DFT results

Task: estimate the HSE06 result for the MgNiSi (100) surface [P4/nmm] (9.6 Å thick film) (remark: doubtful: it includes the strain energy of another functional's geometry).
Answer: surface energy γ 1.31 J/m2

Task: estimate the r2SCAN result for the Ca2Sr5 (100) surface [C2/c] (9.1 Å thick film).
Answer: surface energy γ 0.47 J/m2

Q: What does PBEsol give for the Au2NbZn3 (101) surface [P4/mmm] (11.1 Å thick film)?
A: The surface energy γ is 1.44 J/m2.

Task: estimate the LDA result for the (001) surface of TiV2Si6 [C222] (6.4 Å film) (remark: doubtful: it includes the strain energy of another functional's geometry).
Answer: surface energy γ 2.53 J/m2

Task: estimate the PBEsol result for the AuHf4N2Zn (11-20) surface [P-6m2] (6.4 Å thick film).
Answer: surface energy γ 2.01 J/m2

Q: What does r2SCAN give for the AlBiNi2Ti2 (110) surface [I-42d] (10.3 Å thick film)?
A: The surface energy γ is 1.82 J/m2.

Q: What does r2SCAN give for the In3MgY4 (100) surface [I4/mmm] (13.1 Å thick film)?
A: The surface energy γ is 1.00 J/m2.

Task: estimate the rev-vdW-DF2 result for the (11-20) surface of In3GaAs4 [P3m1] (4.2 Å film) (remark: doubtful: it includes the strain energy of another functional's geometry).
Answer: surface energy γ 0.47 J/m2

Task: estimate the HSE06 result for the CaLiSn (11-20) surface [P-6m2] (7.3 Å thick film) (remark: doubtful: it includes the strain energy of another functional's geometry).
Answer: surface energy γ 0.78 J/m2

Task: estimate the r2SCAN result for the (001) surface of Co2Ge [P4/nmm] (11.7 Å film).
Answer: surface energy γ 1.16 J/m2

Task: estimate the HSE12s result for the FMnO3Sr2 (100) surface [P4/nmm] (3.8 Å thick film) (remark: not the ground state; doubtful: it includes the strain energy of another functional's geometry).
Answer: surface energy γ 0.79 J/m2

Q: What does r2SCAN+SOC give for the Al3Ga2Zn2 (100) surface [C2/m] (11.4 Å thick film)?
A: The surface energy γ is 0.81 J/m2.